[HSE06+rVV10 on r2SCAN+rVV10 geometries] one Ti atom on unsupported monolayer h-BN with one missing N atom (remark: the same calculation in r2SCAN+rVV10 missed its lab check): energy relative to the free atom (at the transition state for passing through) = -0.76 eV, energy relative to an adatom on the pristine sheet (at the transition state for passing through) = -0.07 eV
[transition-state theory on rev-vdW-DF2//r2SCAN+rVV10] α-cristobalite SiO2(101) with 4.9 single silanols per nm², reaction O-H* + GaEt3 → O-GaEt2* + C2H6 (first ligand exchange), 1.63 nm² cell (remark: r2SCAN+rVV10 missed its lab check on barriers): log10 of the rate constant of crossing the barrier in s⁻¹ (from the adsorbed state, 100 °C) = 5.3, log10 of the rate constant of crossing the barrier in s⁻¹ (from the adsorbed state, 200 °C) = 6.9, log10 of the rate constant of crossing the barrier in s⁻¹ (from the adsorbed state, 300 °C) = 7.9, log10 of the rate constant of crossing the barrier in s⁻¹ (from the adsorbed state, 400 °C) = 8.7
[r²SCAN] amorphous mixed oxide of indium, gallium and zinc in the atomic proportions 2:1:2, In atom (bonded to 5 O; 3.13 Å from the defect) at interstitial H (charge -1; as a hydroxyl; nearest metals Zn at 2.3 Å, Ga at 2.5 Å, Ga at 2.5 Å, Zn at 2.6 Å and Zn at 2.8 Å) (remark: not checked against measurements; a learned potential made the glass; metals trap two of the electrons, and in HSE06 such forms are almost never as stable as charge +1; without the cell's charged background, about 0.2 eV higher per unit of positive charge; with the core hole its sign may differ): initial-state In 1s binding-energy shift (relative to its element's mean in the defect-free film) = -0.41 eV, initial-state In 1s binding-energy shift (relative to the same atom without the defect) = 0.10 eV
[HSE06-D3(BJ)//r2SCAN+rVV10] H-terminated Si(100)-(2×1), one H per surface dimer atom, reaction MoOF4 → MoOF3* + F* (opening one of the surface's Si-Si bonds), simulation cell cross-section 1.18 nm² (remark: r2SCAN+rVV10 missed its lab check on barriers; a lower path may exist; a spin crossing wasn't calculated; a structure isn't fully relaxed): transition-state energy (relative to the separated reactants) = 0.49 eV
[HSE06] interstitial F in amorphous In-Zn oxide (In:Zn = 2:1), mean over sites, Fermi level at the conduction band minimum, against ½F2 (remark: a learned potential made the glass; not checked against measurements): formation energy (charge -1) = -2.80 eV
[r2SCAN+rVV10 on rescaled r2SCAN geometries] V (space group Im-3m, #229), H_i center, p(H2) = 1 bar, compound formation neglected (remark: run without spin, though r2SCAN would give the crystal moments; beyond the dilute limit, so only a formal value): log10 of the solubility in H atoms per host atom (100 °C) = 3.1, log10 of the solubility in H atoms per host atom (400 °C) = 0.4, log10 of the solubility in H atoms per host atom (800 °C) = -0.8
[r2SCAN+rVV10//rev-vdW-DF2] P2 adsorbed on Al/Sc-terminated Al3Sc(111) (remark: the same calculation in rev-vdW-DF2 missed its lab check): formation energy (against PH3(g) and H2(g)) = -1.99 eV
[LDA] wurtzite GaN with 8.33% Y on the cation sublattice, uniform switching path through layered-hexagonal, (0001) film, ε_biax = -3%, one quasirandom Ga44Y4N48 cell (remark: not checked against measurements): switching barrier = 619.5 meV per formula unit, energy of the reversed state relative to the start, with the dopants left in place = 0.2 meV per formula unit
[rev-vdW-DF2] otherwise H-covered Ge(110), band of the Ge-P stretch of PH2 bonded to Ge (mixed with the motion of the slab's own bonds; one mode per cell) at the reacting site after the step PH3(g) → PH2* + H* (at two bonded surface atoms (bare Ge and bare Ge)), 1.4 nm² cell (remark: not checked against measurements; the product may have lower forms): infrared intensity (per cell, field normal to the surface) = 0.8 km/mol
[r2SCAN-D4/SMD//B3LYP-D4] silicon–fluorine bond scission in Si(OH)F2-F on reaction with OH⁻ under aqueous conditions, 1 M etchant, 3 more waters treated explicitly, associative channel (remark: this method missed its lab check): Gibbs energy barrier at 25 °C (largest rise from the reactants or any minimum reached first) = 40.9 kJ/mol, log10 of the Eyring rate per bond in s⁻¹ (25 °C, 1 mol/L of etchant) = 5.6
[scalar-relativistic Hartree-Fock] isolated system of one neutral helium atom and one neutral lithium atom, CM-frame energies, classical scattering off the repulsive wall of the lowest electronic state found (remark: not checked against measurements): momentum-transfer cross section (at 100 eV) = 0.472 Å², momentum-transfer cross section (at 300 eV) = 0.139 Å², momentum-transfer cross section (at 1000 eV) = 0.0292 Å²
[r²SCAN] Ru at the Σ11 (332)[1-10] symmetric tilt grain boundary of fcc Cu, solute replacing Cu at 3.3 Å from the GB plane, coverage of 1 atom per 1.20 nm² (remark: this method missed its lab check): segregation energy from a substitutional site in bulk Cu (negative if bound) = -0.02 eV
[LAK on r2SCAN geometries] In2O3 in the amorphous phase, O atom (bonded to 4 In at 2.12 to 2.48 Å), defect-free, melt-quenched sample 1 (remark: such values missed their lab check; a learned potential made the glass): quadrupole coupling C_Q of ¹⁷O = 2.54 MHz
[ωB97M-V//PBE0-D3(BJ)] gas-phase reaction ZrCp2Me2 + NH3 → ZrCpMe2(NH2) + CpH (remark: not checked against measurements): reaction enthalpy at 298 K = 110.9 kJ/mol, Gibbs energy of reaction at 298 K and 1 bar = 93 kJ/mol, Gibbs energy of reaction at 500 K and 1 bar = 81 kJ/mol, Gibbs energy of reaction at 700 K and 1 bar = 69 kJ/mol
[r2SCAN+rVV10] short-circuited RhAl(001)/Al0.67Sc0.33N(0001)/RhAl(001) capacitor with a wurtzite film and Rh-terminated electrodes, 8 cation planes thick, ordered alloy with zigzag chains of the rarer cation, CsCl-type RhAl strained to fit the film, abrupt single-domain model, at the interface that the polarization points toward (remark: not checked against measurements; the electrode is strained by up to 5.3%): areal density of contacts from the film's N to the electrode's Rh = 7.2 per nm², shortest length of contacts from the film's N to the electrode's Rh = 2.38 Å, mean length of contacts from the film's N to the electrode's Rh = 2.44 Å, areal density of contacts from the film's Al to the electrode's Rh = 21.7 per nm², shortest length of contacts from the film's Al to the electrode's Rh = 2.47 Å, mean length of contacts from the film's Al to the electrode's Rh = 2.69 Å
[B2GP-PLYP-D3(BJ)//ωB97X-D3(BJ)] F atom elimination from ClF5 upon gas-phase electron capture to leave the ClF4⁻ anion (remark: not checked against measurements): thermochemical threshold energy at 0 K = -3.92 eV